Compound & Symmetry & System & Functional & Remark & Result \\
\hline
Si(111), with one F on each top Si atom & - & etch step Cl2(g) → Cl (on a further Si) + Cl (on a further Si), with the surface's Si-Si and Si-Si parted, and Si-F formed (the first reaction of Cl2 near the Si-Si back bond of (*Si)SiF3; once the site has reacted with 2 F2), 1.15 nm² cell & r²SCAN+rVV10 & not checked against measurements; an adsorbed atom starts beneath the surface & E$_{ads}$ = E(surface + reactant) − E(surface) − E(reactant) -0.22 eV \\
polar Pca2_1 ZrO$_2$(001) slab between the Ti faces of two TiN(111) electrodes shorted together & - & 8 cation planes thick, rock-salt TiN strained to fit the film, abrupt single-domain model, polarization counted from cubic fluorite, with 1/2 O removed for each outermost cation at its top interface, polarized away from the top interface & LDA on r²SCAN+rVV10 geometries & not checked against measurements; a band edge is near the Fermi level in r2SCAN+rVV10, so carriers may spill into the film in the reference capacitor; electrons in the film probably pin an interface's barrier in the reference capacitor & n-type Schottky barrier shift at the top interface with respect to the stoichiometric case -0.02 eV \\
gas-phase oxidative addition TaHCp2 + CH3OH → TaH2(CH3O)Cp2 & - & - & transition-state theory with Eckart tunneling on PW6B95-D3(BJ)//ωB97X-D3(BJ) & the same calculation in ωB97M-V missed its lab check on rates; needs a change of spin, so may be far slower; may be far slower at low pressure; a path in another spin may be far faster; strong spin-orbit coupling is left out & log10 of the high-pressure-limit rate constant (cm³ molecule⁻¹ s⁻¹) for the singlet pathway at 100 °C -14.5; log10 of the high-pressure-limit rate constant (cm³ molecule⁻¹ s⁻¹) for the singlet pathway at 200 °C -14.7; log10 of the high-pressure-limit rate constant (cm³ molecule⁻¹ s⁻¹) for the singlet pathway at 300 °C -14.7; log10 of the high-pressure-limit rate constant (cm³ molecule⁻¹ s⁻¹) for the singlet pathway at 400 °C -14.7 \\
initially bare Ir(100), after adsorbing 3.4 S per nm² & - & reaction 1/2 S2(g) → S(surface), 1.18 nm² cell & r²SCAN+rVV10 & this method missed its lab check & mean reaction energy between zero coverage and this coverage -3.85 eV; mean energy of reaction for raising the coverage from 0.9 per nm² to this value -3.86 eV \\
cristobalite-like GeSe$_2$ & I$\bar{4}$2d & potassium at an interstitial site & hybrid DFT (HSE06) & a lower state may be missing; the carriers may be the host's own; a further charge may be stable; this method missed its lab check & sole stable charge state 1 e \\
Rh & Fm$\bar{3}$m & random distribution of Zr on the Rh sublattice, defect-to-lattice-site ratio 12.0:100, frozen ions, orientationally averaged & LDA + Kubo-Greenwood on PBEsol geometries & - & ρ$_{res}$ 38.2 uOhm cm; residual resistivity per unit defect concentration 3.2 μΩ cm per % of sites \\
wurtzite GaN & P6$_3$mc & indium-fluorine pair (In$_{\mathrm{Ga}}$–F$_{\mathrm{i}}$), charge 0, spin 1/2, about C1 symmetry, nucleus: Ga with 4 N at 1.90 to 1.93 Å, 1.9 Å from the atom with the most spin & r²SCAN on HSE06 geometries & this charge is never the stable one; the sign means little, as η is near 1 & ⁶⁹Ga quadrupole coupling constant 14.5 MHz \\
amorphous multicomponent oxide with In, Ga and Zn cations in a mole ratio of 1:3:6 & - & O atom (bonded to 4 Zn; 3.52 Å from the defect) at an O vacancy holding one H (charge -1; as H on metal; the missing O was bonded to 3 In and 1 Zn; nearest metals In at 2.1 Å, Zn at 2.3 Å, In at 2.4 Å, In at 2.4 Å and In at 3.1 Å) & DFT (r2SCAN) & not checked against measurements; a learned potential made the glass; it may ionize in a larger cell; metals trap two of the electrons, and in HSE06 such forms are almost never as stable as charge +1; without the cell's charged background, about 0.2 eV higher per unit of positive charge; with the core hole its sign may differ & O 1s BE shift (initial state only) vs. mean O BE of the defect-free film 0.04 eV; initial-state ΔBE(O 1s) vs. the same atom without the defect 0.20 eV \\
β-Si$_3$N$_4$ & P6$_3$/m & hafnium-phosphorus pair (Hf$_{\mathrm{Si}}$–P$_{\mathrm{Si}}$), charge 0, spin 1/2, about C1 symmetry, nucleus: Si with 4 N at 1.66 to 1.74 Å, 3.05 Å from the atom with the most spin & r²SCAN on HSE06 geometries & this charge is never the stable one & spin density integrated over the atom's Voronoi cell 0.011 electrons \\
otherwise H-passivated Ge(001)-2×1 surface & - & reaction Cl* + H* → HCl(g) (recombinative desorption) at facing atoms of two dimer rows (Ge-Cl and Ge-H), surface supercell of 2.56 nm² & RPBE//r²SCAN+rVV10 & not checked against measurements; a state with two lone dangling bonds may have a lower, spin-polarized form & reaction energy to the separated products 1.89 eV \\
reaction SiH3CH3* → CH3* + SiH3* on Ni-terminated δ-Ni2Si(100) (axes b < a < c) precovered with 2.9 PF3 per nm² & - & A = 1.05 nm² & RPBE//rev-vdW-DF2 & it may split as it lands; the barrier may be too high, as the path starts above the reactants' lowest state; the layer rearranges into a higher form than its reference, and a lower one may exist & activation barrier relative to the adsorbed reactant 1.63 eV \\
surface-fluorinated rutile-type SnO$_2$(110) with an areal F density of 9.3 nm⁻² & - & reaction Sn(CF3COO)3* + F* + CF3COOH(g) → Sn(CF3COO)4* + HF(g) at a top Sn atom (originally bonded to 5 O and 1 F), cell area 1.29 nm² & RPBE//r²SCAN+rVV10 & not checked against measurements; a state may be metastable; sensitive to the slab's thickness & reaction energy of ligand uptake 1.33 eV \\
ZnTe & F$\bar{4}$3m & vacancy-hydrogen pair (V$_{\mathrm{Te}}$–H$_{\mathrm{i}}$), charge +1, C2v symmetry, local vibrational mode: the 3rd highest of 4 found about its light atoms, a bend or wag of H across its bonds to Zn and Zn & HSE06 at r²SCAN's lattice & - & harmonic vibrational frequency (64-site supercell, single k-point) 578 cm^-1 \\
amorphous multicomponent oxide with In, Ga and Zn cations in a mole ratio of 10:1:1 & - & O atom (bonded to 2 In and 1 Ga; 2.24 Å from the defect) at an O vacancy (charge +2; the missing O was bonded to 3 In; nearest metals In at 1.8 Å, In at 2.4 Å, In at 2.5 Å, In at 3.2 Å and In at 3.3 Å) & DFT (r2SCAN) & not checked against measurements; a learned potential made the glass; without the cell's charged background, about 0.2 eV higher per unit of positive charge; with the core hole its sign may differ & O 1s BE shift (initial state only) vs. mean O BE of the defect-free film 0.51 eV; initial-state ΔBE(O 1s) vs. the same atom without the defect 0.49 eV \\
reaction Ru(acac)2(CO)2(g) + 4 Al(CH3)2Cl(g) + 2 H2(g) → RuAl2(s) + 2 Al(CH3)Cl2(g) + CH3CCC(CH3)O(g) + CH3CHO(g) + CH3CCH(g) + 2 CO(g) + 6 CH3(g) + 2 H2O(g) & - & acac: acetylacetonate & RPBE//rev-vdW-DF2 & this method missed its lab check, putting depositions too far uphill & ΔE$_{rxn}$ (electronic) 12.86 eV; thermodynamic driving force as ΔG of reaction at 200 °C, each gas at 1 bar 6.34 eV; thermodynamic driving force as ΔG of reaction at 300 °C, each gas at 1 bar 5.11 eV; thermodynamic driving force as ΔG of reaction at 400 °C, each gas at 1 bar 3.90 eV \\
unsupported ultrathin film of rutile-phase GeO$_2$ (P42/mnm) consisting of 6 cation planes parallel to (100) & - & (2×2) surface cell of 51 Å², 3 H$_2$O adsorbed per side & one-shot HSE06 on r²SCAN+rVV10 orbitals and geometries & not checked against measurements & energy with respect to bulk rutile (P42/mnm) and gas-phase H$_2$O at 0 K 44.6 meV per cation \\
bare GaAs(110) & - & etch step (*As)2(*AsH)GaBr → the surface without it + GaBr(g) (GaBr leaving; once the site has reacted with 1 HBr), 1.35 nm² cell & r²SCAN+rVV10 & a structure isn't fully relaxed; it's only for a move to another site; the saddle may be that of another motion; so low a frequency is only rough & transition-state imaginary frequency ν‡ (lower limit) 130 cm^-1 \\
interstitial N$_2$ in amorphous InGaZnO_x (In:Ga:Zn = 5:1:6) & - & void-adjacent site where it sits as molecular N$_2$ in charge state 0, one N bonded to Zn at 2.49 Å and the other to no metal, E$_F$ at the CBM, relative to N$_2$ gas & DD-PBE0 & a learned potential made the glass; not checked against measurements; without dispersion; one site in one model & energy required to form the defect in charge state 0 0.89 eV \\
wurtzite AlN & P63mc & Be on Al's site next to C on N's site, charge +1, spin 1/2, about Cs symmetry, nucleus: C with 1 N at 1.53 Å, 1 Be at 1.85 Å and 3 Al at 1.94 to 2.23 Å, part of the defect and with the most spin & r²SCAN on HSE06 geometries & this charge is never the stable one; in a test radical the isotropic part was over 25% off the all-electron value & isotropic ¹³C hyperfine coupling constant 92.7 MHz; axial component b of the carbon-13 hyperfine tensor (A∥ = a + 2b) 54.6 MHz \\
zircon (ZrSiO$_4$) & - & aluminum-vacancy pair (Al$_{\mathrm{Si}}$–V$_{\mathrm{O}}$), charge 0, spin 1/2, about Cs symmetry, nucleus: O with 1 Al at 1.72 Å and 2 Zr at 2.05 to 2.22 Å, 1.72 Å from the atom with the most spin, mean of 2 alike & DD-PBE0 on HSE06 geometries & - & Fermi contact hyperfine coupling a$_{iso}$ of ¹⁷O -13.7 MHz; anisotropic ¹⁷O hyperfine coupling constant b (A∥ = a + 2b) -3.56 MHz; ¹⁷O quadrupole coupling constant 1.54 MHz; spin density integrated over the atom's Voronoi cell 0.022 electrons \\
an extra Ir atom in amorphous SiOCN with 11% H & - & charge +2, Fermi level at mid-gap, mean over cells' lowest sites & DFT (r2SCAN) & not checked against measurements; the glass is a bond-switching model & incorporation energy with respect to bulk Ir 6.38 eV; incorporation energy relative to an isolated Ir atom -0.73 eV \\
diamond (C) & - & arsenic-carbon pair (As$_{\mathrm{C}}$–C$_{\mathrm{i}}$), charge 0, spin 1/2, about Cs symmetry, nucleus: As with 5 C at 1.79 to 2.01 Å, part of the defect, 2.41 Å from the atom with the most spin & DD-PBE0 on HSE06 geometries & its atoms moved far from the named sites; the isotropic part lacks core polarization & ⁷⁵As isotropic hyperfine coupling constant a$_{iso}$ 2.71 MHz; ⁷⁵As dipolar hyperfine coupling A$_{dip}$ (A∥ = A$_{iso}$ + 2A_dip) 0.70 MHz \\
S-doped coincidence interface between Ru(0001) and Ti(0001) & - & 1.01 nm² of interface per solute atom, supercell with 16:13 surface cells, rotation angle 13.9°, in-plane strains in Ti of 2.2% and 2.2% & DFT (r2SCAN) & not checked against measurements; an idealized interface, with no sites tried inside the Ti; the conductor would break within itself first & surface segregation energy E$_{seg}$^surf relative to substitution in bulk Ru, solute on the Ru fracture surface (negative if bound) -4.84 eV \\
H-decorated O vacancy near the interface of amorphous ZrO$_2$ on amorphous Al$_2$O$_3$ & - & d$_{int}$ = 0.6 Å (in a-ZrO$_2$, from interface #1) & hybrid DFT (HSE06) & one site in one model & total spin magnetization in charge state -1 0.00 Bohr magnetons; shortest bond distance from the H atom, to a neighbouring Zr, charge state -1 1.881 Å; net atomic charge on the H atom from IAO population analysis, charge state -1 -0.21 e \\
amorphous Al$_2$O$_3$/amorphous InGa$_3$Zn$_2$O$_8$ heterostructure & - & Al atom (bonded to 5 O at 1.78 to 2.02 Å; 4.0 Å from the defect's centre; 0.1 Å into the amorphous InGa3Zn2O8 from the interface) at an O vacancy with added S (charge +6; 0.3 Å into the amorphous InGa3Zn2O8 from the interface) in a stack & HSE06 ΔSCF & atoms' shifts narrowly missed their lab check; one small model of the interface; includes a wider rearrangement of the stack; an unsure alignment; atoms move off their sites; the passivant doesn't stay bonded at the defect; the frozen core made Al's shifts 12% off in test molecules & ΔE$_B$(Al 2p) relative to the same atom in the defect-free system 1.10 eV \\
cubic In$_2$O$_3$ & - & iridium atom occupying an indium lattice site, charge +1, spin 1/2, on the In site with 6 O at a mean 2.18 Å, about Ci symmetry, nucleus: Ir with 6 O at 2.00 to 2.06 Å, part of the defect and with the most spin & DD-PBE0 on HSE06 geometries & transition-metal guests' couplings missed their lab check; the orbital term is left out, and may be large; the isotropic part lacks core polarization & anisotropic ¹⁹³Ir hyperfine constant b (A∥ = a + 2b) -23.6 MHz \\
Ta$_2$C & P$\bar{3}$m1 & B at a vacancy trap on the Ta sublattice, B with 1 C and 4 Ta neighbors & r²SCAN+rVV10 on rescaled r²SCAN geometries & not checked against measurements & binding energy E$_b$ between the vacancy and the B interstitial (zero-point vibrations omitted, positive if binding is favourable) 1.48 eV; trapping energy of interstitial boron at the vacancy (positive if trapping is favourable, including r2SCAN zero-point energy) 1.52 eV \\
cubic Sc$_2$O$_3$ & - & gold atom occupying a scandium lattice site, Wyckoff position 24d, coordinated by 6 O at an average distance of 2.12 Å & hybrid DFT (HSE06) & a charge may not be stable & free-to-bound emission linewidth at 300 K (hole capture in charge state -1) 0.74 eV \\
near-interface Si dangling bond (back bonds: 2 Si, 1 O) in HfO$_2$ on Si(001) & - & 0.4 Å into the Si from interface 1, the upper (001) face of Si against HfO2, total charge 0, reaction: Si-H + H′2 → Si-H′ + HH′ & r²SCAN + harmonic transition-state theory & one path at one site in one model; the products have a lower arrangement; only H's modes are counted; no tunnelling; the same calculation in HSE06 missed its lab check & H/D KIE for the reverse step at 125 °C 2.4; H/D KIE for the reverse step at 400 °C 2.1 \\
Ru$_2$Al$_3$ & I4/mmm & scandium atom occupying an aluminum lattice site, most stable of the symmetry-inequivalent sites, chemical-potential limits from the pure elements or the onset of spontaneous vacancies, other compounds neglected & optB86b-vdW on r²SCAN geometries & not checked against measurements & solution energy of Sc under Ru-rich conditions, relative to bulk Sc -1.18 eV; solution energy of Sc under Al-rich conditions, relative to bulk Sc -0.07 eV \\
amorphous multicomponent oxide with In, Ga and Zn cations in a mole ratio of 2:1:2 & - & O atom (bonded to 1 In and 3 Zn at 1.94 to 2.14 Å), quenched structure 7, no defects & LAK on r²SCAN geometries & such values missed their lab check; a learned potential made the glass & ¹⁷O C_Q -3.07 MHz \\
gas-phase protolysis TiH2CpCl + H2 → TiH3Cp + HCl & - & - & ωB97X-D3(BJ) & - & d(Ti–H) of the new bond in the first product 1.71 Å; Mayer bond order of the first product's new titanium–hydrogen bond 0.95; Hirshfeld atomic charge of titanium in product 1 0.37 e; d(H–Cl) of the new bond in the second product 1.28 Å; Mayer bond order (MBO) of the newly formed H–Cl bond in the second product 0.99 \\